First-principles data

r2SCAN with spin–orbit coupling gives C14H18N4O4S2 (P-1) a spin splitting ΔEVB of 0.00 meV, an α (VB spin splitting) of 0.00 eV Å, an energy separation of the spin-split conduction bands of 0.00 meV and a spin-splitting coefficient α for conduction electrons of 0.00 eV Å.

r2SCAN with spin–orbit coupling predicts that trigonal CsYMgCl6 (P312) has a spin splitting ΔEVB of 0.00 meV and an energy separation of the spin-split conduction bands of 29 meV.

r2SCAN with spin–orbit coupling predicts that orthorhombic RuSeS (Pmn2_1) has a spin splitting ΔEVB of 31 meV, an energy separation of the spin-split conduction bands of 0.00 meV and a spin-splitting coefficient α for conduction electrons of 0.15 eV Å.

r2SCAN with spin–orbit coupling predicts that monoclinic C6H8Cl2N2O2Zn (Pc) has a spin splitting ΔEVB of 9 meV and an energy separation of the spin-split conduction bands of 0.00 meV.

r2SCAN with spin–orbit coupling gives Sr2Sb3 (P21/c) a spin splitting ΔEVB of 0.00 meV, an α (VB spin splitting) of 0.00 eV Å, an energy separation of the spin-split conduction bands of 0.00 meV and a spin-splitting coefficient α for conduction electrons of 0.00 eV Å.

r2SCAN with spin–orbit coupling gives monoclinic As2O2Cl6 (P2_1/c) a spin splitting ΔEVB of 0.00 meV, an α (VB spin splitting) of 0.00 eV Å, an energy separation of the spin-split conduction bands of 0.00 meV and a spin-splitting coefficient α for conduction electrons of 0.00 eV Å.

r2SCAN with spin–orbit coupling predicts that PbGaO(BO3) (Pnma) has a spin splitting ΔEVB of 0.00 meV, an α (VB spin splitting) of 0.00 eV Å, an energy separation of the spin-split conduction bands of 0.00 meV and a spin-splitting coefficient α for conduction electrons of 0.00 eV Å.

r2SCAN with spin–orbit coupling predicts that YAsS4 (P-1) has a spin splitting ΔEVB of 0.00 meV, an α (VB spin splitting) of 0.00 eV Å, an energy separation of the spin-split conduction bands of 0.00 meV and a spin-splitting coefficient α for conduction electrons of 0.00 eV Å.

r2SCAN with spin–orbit coupling predicts that trigonal Cs2PtC2 (P-3m1) has a spin splitting ΔEVB of 0.00 meV, an α (VB spin splitting) of 0.00 eV Å, an energy separation of the spin-split conduction bands of 0.00 meV and a spin-splitting coefficient α for conduction electrons of 0.00 eV Å.

r2SCAN with spin–orbit coupling predicts that triclinic C30H22N8O2 (P-1) has a spin splitting ΔEVB of 0.00 meV, an α (VB spin splitting) of 0.00 eV Å, an energy separation of the spin-split conduction bands of 0.00 meV and a spin-splitting coefficient α for conduction electrons of 0.00 eV Å.

r2SCAN with spin–orbit coupling gives trigonal Ag2TiF6 (P-31m) a spin splitting ΔEVB of 0.00 meV, an α (VB spin splitting) of 0.00 eV Å, an energy separation of the spin-split conduction bands of 0.00 meV and a spin-splitting coefficient α for conduction electrons of 0.00 eV Å.

r2SCAN with spin–orbit coupling gives tetragonal La2HgO2S2 (P4_2/nmc) a spin splitting ΔEVB of 0.00 meV, an α (VB spin splitting) of 0.00 eV Å, an energy separation of the spin-split conduction bands of 0.00 meV and a spin-splitting coefficient α for conduction electrons of 0.00 eV Å.